Q: What does HSE06 give for a Ge dangling bond (backed by three Ge) near the interface of GeO2 on Ge(001) (model 2) (0.0 Å into the Ge from interface 2) (remark: one site in one model; this method missed its lab check)?
A: The a_iso (73Ge, atom with the most spin, q = 0) is -193.1 MHz.